{"formula": "polar orthorhombic (Pca21) Hf0.5Zr0.5O2 with La on 12.5% of the cation sites, Si on 6.25% of the cation sites and compensating vacancies on 3.12% of the O sites", "case": "stress-free, one quasi-random Hf13Zr13La4Si2O62 cell, single domain, axis 1 the long one and 3 along the polarization as counted from fluorite", "xc": "r2SCAN+rVV10", "remark": "not checked against measurements; functionals disagree widely", "piezoelectric constant d33 [pm/V]": 2.2, "piezoelectric constant d33,f of a clamped film (along c) [pm/V]": 0.00}
{"formula": "w-Al₀.₇₅Sc₀.₂₅N:La with La at 12.5% of cation sites", "case": "zero stress, one Al₃₀Sc₁₂La₆N₄₈ special quasirandom structure (SQS), single-domain", "xc": "DFT (LDA)", "remark": "the same calculation in r2SCAN+rVV10 missed its lab check", "piezoelectric constant d33 [pm/V]": 23.3, "piezoelectric constant d31 [pm/V]": -9.6, "piezoelectric constant d15 [pm/V]": -6.9, "piezoelectric constant d33,f of a clamped film (along c) [pm/V]": 12.04}
{"formula": "magnesium- and hafnium-codoped wurtzite AlN, with 16.7% and 16.7% of cation sites occupied, respectively", "case": "zero stress, one Al₃₂Mg₈Hf₈N₄₈ special quasirandom structure (SQS), single-domain", "xc": "r2SCAN+rVV10", "remark": "this method missed its lab check", "piezoelectric constant d33 [pm/V]": 16.5, "piezoelectric constant d31 [pm/V]": -6.0, "piezoelectric constant d15 [pm/V]": -2.8, "piezoelectric constant d33,f of a clamped film (along c) [pm/V]": 10.22}
{"formula": "gallium- and lanthanum-codoped wurtzite AlN, with 4.17% and 4.17% of cation sites occupied, respectively", "case": "zero stress, one Al₄₄Ga₂La₂N₄₈ special quasirandom structure (SQS), single-domain", "xc": "DFT-PBEsol", "remark": "the same calculation in r2SCAN+rVV10 missed its lab check", "piezoelectric constant d33 [pm/V]": 6.5, "piezoelectric constant d31 [pm/V]": -2.8, "piezoelectric constant d15 [pm/V]": -4.6, "piezoelectric constant d33,f of a clamped film (along c) [pm/V]": 4.70}
{"formula": "polar o-ZrO₂ co-doped with cation-site Ga (6.25%) and anion-site F (3.12%)", "case": "σ = 0, Zr₃₀Ga₂O₆₂F₂ SQS (one configuration), monodomain, direction 1 = longest axis, direction 3 = +P defined from the fluorite structure", "xc": "DFT (LDA)", "remark": "not checked against measurements", "piezoelectric constant d33 [pm/V]": -3.1, "piezoelectric constant d31 [pm/V]": -2.3, "piezoelectric constant d32 [pm/V]": -2.7, "piezoelectric constant d15 [pm/V]": -4.9, "piezoelectric constant d24 [pm/V]": 11.0, "piezoelectric constant d33,f of a clamped film (along c) [pm/V]": -4.77}
{"formula": "polar orthorhombic (Pca21) HfO₂ with Ca on 3.12% of the cation sites and compensating vacancies on 1.56% of the O sites", "case": "σ = 0, Hf₃₁CaO₆₃ SQS (one configuration), monodomain, direction 1 = longest axis, direction 3 = +P defined from the fluorite structure", "xc": "DFT (LDA)", "remark": "not checked against measurements", "piezoelectric constant d33 [pm/V]": -2.4, "piezoelectric constant d31 [pm/V]": -0.9, "piezoelectric constant d32 [pm/V]": -2.2, "piezoelectric constant d15 [pm/V]": -1.4, "piezoelectric constant d24 [pm/V]": 7.2, "piezoelectric constant d33,f of a clamped film (along c) [pm/V]": -3.44}
{"formula": "titanium-doped HfO₂ in the polar Pca2_1 phase, Ti on 3.12% of cation sites", "case": "σ = 0, Hf₃₁TiO₆₄ SQS (one configuration), monodomain, direction 1 = longest axis, direction 3 = +P defined from the fluorite structure", "xc": "DFT-PBEsol", "remark": "not checked against measurements", "piezoelectric constant d33 [pm/V]": -2.0, "piezoelectric constant d31 [pm/V]": -3.4, "piezoelectric constant d32 [pm/V]": -2.0, "piezoelectric constant d15 [pm/V]": -3.4, "piezoelectric constant d24 [pm/V]": 7.7, "piezoelectric constant d33,f of a clamped film (along c) [pm/V]": -3.64}
{"formula": "wurtzite Al0.67Sc0.33N with Ca on 2.08% of the cation sites and Hf on 2.08% of the cation sites", "case": "stress-free, one quasi-random Al30Sc16HfCaN48 cell, single domain", "xc": "DFT-HSE06", "remark": "the same calculation in r2SCAN+rVV10 missed its lab check", "piezoelectric constant d33 [pm/V]": 25.1, "piezoelectric constant d31 [pm/V]": -9.0, "piezoelectric constant d15 [pm/V]": -2.3, "piezoelectric constant d33,f of a clamped film (along c) [pm/V]": 13.08}
{"formula": "wurtzite GaN with Mg on 25% of the cation sites and Si on 25% of the cation sites", "case": "stress-free, one quasi-random Ga24Mg12Si12N48 cell, single domain", "xc": "DFT (LDA)", "remark": "the same calculation in r2SCAN+rVV10 missed its lab check", "piezoelectric constant d33 [pm/V]": 4.6, "piezoelectric constant d31 [pm/V]": -2.1, "piezoelectric constant d15 [pm/V]": -3.4, "piezoelectric constant d33,f of a clamped film (along c) [pm/V]": 3.32}
{"formula": "polar orthorhombic (Pca21) ZrO2 with V on 12.5% of the cation sites and compensating vacancies on 3.12% of the cation sites", "case": "stress-free, one quasi-random Zr27V4O64 cell, single domain, axis 1 the long one and 3 along the polarization as counted from fluorite", "xc": "DFT-PBEsol", "remark": "not checked against measurements; uncertain, as one strain is very soft", "piezoelectric constant d33 [pm/V]": -2.4, "piezoelectric constant d31 [pm/V]": -4.0, "piezoelectric constant d32 [pm/V]": -3.2, "piezoelectric constant d15 [pm/V]": -5.2, "piezoelectric constant d24 [pm/V]": 14.6}
{"formula": "Ca-substituted wurtzite Al₀.₆₇Sc₀.₃₃N, 12.5% on cation sites, with 4.17% of N sites vacant to compensate", "case": "zero stress, one Al₂₆Sc₁₆Ca₆N₄₆ special quasirandom structure (SQS), single-domain", "xc": "r2SCAN+rVV10", "remark": "this method missed its lab check; linear only in small strains", "piezoelectric constant d33 [pm/V]": 47.3, "piezoelectric constant d31 [pm/V]": -16.6, "piezoelectric constant d15 [pm/V]": -2.9, "piezoelectric constant d33,f of a clamped film (along c) [pm/V]": 21.22}
{"formula": "magnesium- and zirconium-codoped wurtzite GaN, with 16.7% and 16.7% of cation sites occupied, respectively", "case": "zero stress, one Ga₃₂Mg₈Zr₈N₄₈ special quasirandom structure (SQS), single-domain", "xc": "DFT-r2SCAN", "remark": "the same calculation in r2SCAN+rVV10 missed its lab check", "piezoelectric constant d33 [pm/V]": 10.4, "piezoelectric constant d31 [pm/V]": -3.9, "piezoelectric constant d15 [pm/V]": -3.4, "piezoelectric constant d33,f of a clamped film (along c) [pm/V]": 6.95}
{"formula": "polar Pca2₁ HfO₂ with cation-site fractions of 6.25% La and 6.25% Ta", "case": "σ = 0, Hf₂₈La₂Ta₂O₆₄ SQS (one configuration), monodomain, direction 1 = longest axis, direction 3 = +P defined from the fluorite structure", "xc": "DFT-HSE06", "remark": "not checked against measurements", "piezoelectric constant d33 [pm/V]": -2.0, "piezoelectric constant d31 [pm/V]": -5.6, "piezoelectric constant d32 [pm/V]": -1.1, "piezoelectric constant d15 [pm/V]": -4.2, "piezoelectric constant d24 [pm/V]": 6.0, "piezoelectric constant d33,f of a clamped film (along c) [pm/V]": -3.78}
{"formula": "orthorhombic Pca2_1 HfO₂ with Gd and Ti on 12.5% and 6.25% of the cation sites and compensating V_O on 3.12% of the O sites", "case": "σ = 0, Hf₂₆Gd₄Ti₂O₆₂ SQS (one configuration), monodomain, direction 1 = longest axis, direction 3 = +P defined from the fluorite structure", "xc": "DFT-r2SCAN", "remark": "not checked against measurements; the polar phase is strongly distorted", "piezoelectric constant d33 [pm/V]": -0.9, "piezoelectric constant d31 [pm/V]": -1.8, "piezoelectric constant d32 [pm/V]": -0.6, "piezoelectric constant d15 [pm/V]": 0.1, "piezoelectric constant d24 [pm/V]": 8.5, "piezoelectric constant d33,f of a clamped film (along c) [pm/V]": -1.60}
{"formula": "w-AlN:Sc with Sc at 25% of cation sites", "case": "zero stress, one Al₃₆Sc₁₂N₄₈ special quasirandom structure (SQS), single-domain", "xc": "DFT (LDA)", "piezoelectric constant d33 [pm/V]": 19.2, "piezoelectric constant d31 [pm/V]": -7.0, "piezoelectric constant d15 [pm/V]": -2.8, "piezoelectric constant d33,f of a clamped film (along c) [pm/V]": 10.84}
{"formula": "orthorhombic Pca2_1 Hf₀.₅Zr₀.₅O₂ with Y and Sc on 6.25% and 6.25% of the cation sites and compensating V_O on 3.12% of the O sites", "case": "σ = 0, Hf₁₄Zr₁₄Y₂Sc₂O₆₂ SQS (one configuration), monodomain, direction 1 = longest axis, direction 3 = +P defined from the fluorite structure", "xc": "DFT-HSE06", "remark": "not checked against measurements; the polar phase is strongly distorted; functionals disagree widely", "piezoelectric constant d33 [pm/V]": 5.8, "piezoelectric constant d33,f of a clamped film (along c) [pm/V]": 5.04}
{"formula": "w-AlN:Er with Er at 8.33% of cation sites", "case": "zero stress, one Al₄₄Er₄N₄₈ special quasirandom structure (SQS), single-domain", "xc": "DFT (LDA)", "remark": "the same calculation in r2SCAN+rVV10 missed its lab check", "piezoelectric constant d33 [pm/V]": 8.5, "piezoelectric constant d31 [pm/V]": -3.5, "piezoelectric constant d15 [pm/V]": -3.5, "piezoelectric constant d33,f of a clamped film (along c) [pm/V]": 5.83}
{"formula": "polar orthorhombic (Pca21) Hf₀.₂₅Zr₀.₇₅O₂", "case": "σ = 0, Zr₂₄Hf₈O₆₄ SQS (one configuration), monodomain, direction 1 = longest axis, direction 3 = +P defined from the fluorite structure", "xc": "DFT-PBEsol", "remark": "not checked against measurements", "piezoelectric constant d33 [pm/V]": -2.4, "piezoelectric constant d31 [pm/V]": -2.3, "piezoelectric constant d32 [pm/V]": -2.7, "piezoelectric constant d15 [pm/V]": -2.9, "piezoelectric constant d24 [pm/V]": 9.0, "piezoelectric constant d33,f of a clamped film (along c) [pm/V]": -4.05}
{"formula": "strontium- and hafnium-codoped wurtzite AlN, with 4.17% and 4.17% of cation sites occupied, respectively", "case": "zero stress, one Al₄₄Sr₂Hf₂N₄₈ special quasirandom structure (SQS), single-domain", "xc": "DFT-HSE06", "remark": "the same calculation in r2SCAN+rVV10 missed its lab check", "piezoelectric constant d33 [pm/V]": 7.3, "piezoelectric constant d31 [pm/V]": -2.9, "piezoelectric constant d15 [pm/V]": -3.3, "piezoelectric constant d33,f of a clamped film (along c) [pm/V]": 5.27}
{"formula": "polar HfO₂ (Pca2_1, No. 29) with 12.5% overall cation-site Al occupancy built up by successively filling adjacent cation layers parallel to the bc plane and 3.12% of the O positions left empty to compensate", "case": "fully relaxed Hf₂₈Al₄O₆₂ supercell, single-domain, x_1 along the long axis and x_3 along P, with P referenced to fluorite", "xc": "DFT-r2SCAN", "remark": "not checked against measurements; the polar phase is strongly distorted; uncertain, as one strain is very soft", "piezoelectric constant d33 [pm/V]": -4.3, "piezoelectric constant d31 [pm/V]": -10.1, "piezoelectric constant d32 [pm/V]": 0.0, "piezoelectric constant d15 [pm/V]": -7.2, "piezoelectric constant d24 [pm/V]": 6.6}
{"formula": "carbon-doped ZrO₂ in the polar Pca2_1 phase, C on 6.25% of cation sites", "case": "σ = 0, Zr₃₀C₂O₆₄ SQS (one configuration), monodomain, direction 1 = longest axis, direction 3 = +P defined from the fluorite structure", "xc": "DFT-HSE06", "remark": "not checked against measurements", "piezoelectric constant d33 [pm/V]": 0.0, "piezoelectric constant d31 [pm/V]": -4.6, "piezoelectric constant d32 [pm/V]": -2.4, "piezoelectric constant d15 [pm/V]": -4.3, "piezoelectric constant d24 [pm/V]": 6.2, "piezoelectric constant d33,f of a clamped film (along c) [pm/V]": -1.95}
{"formula": "magnesium- and hafnium-codoped wurtzite AlN, with 25% and 25% of cation sites occupied, respectively", "case": "zero stress, one Al₂₄Mg₁₂Hf₁₂N₄₈ special quasirandom structure (SQS), single-domain", "xc": "r2SCAN+rVV10", "remark": "this method missed its lab check; uncertain, as one strain is very soft", "piezoelectric constant d33 [pm/V]": 48.6, "piezoelectric constant d31 [pm/V]": -16.8, "piezoelectric constant d15 [pm/V]": -2.5}
{"formula": "wurtzite AlN with Hf on 18.8% of the cation sites and compensating vacancies on 6.25% of the cation sites", "case": "stress-free, one quasi-random Al36Hf9N48 cell, single domain", "xc": "DFT-PBEsol", "remark": "the same calculation in r2SCAN+rVV10 missed its lab check", "piezoelectric constant d33 [pm/V]": 21.7, "piezoelectric constant d31 [pm/V]": -6.7, "piezoelectric constant d15 [pm/V]": -3.5, "piezoelectric constant d33,f of a clamped film (along c) [pm/V]": 14.61}
{"formula": "Zn₀.₆₇Mg₀.₃₃O (wurtzite), Ti content 2.08% of cation sites, compensating cation vacancies 2.08% of cation sites", "case": "zero stress, one Zn₃₀Mg₁₆TiO₄₈ special quasirandom structure (SQS), single-domain", "xc": "DFT-r2SCAN", "remark": "the same calculation in r2SCAN+rVV10 missed its lab check", "piezoelectric constant d33 [pm/V]": 16.3, "piezoelectric constant d31 [pm/V]": -7.0, "piezoelectric constant d15 [pm/V]": -9.8, "piezoelectric constant d33,f of a clamped film (along c) [pm/V]": 8.32}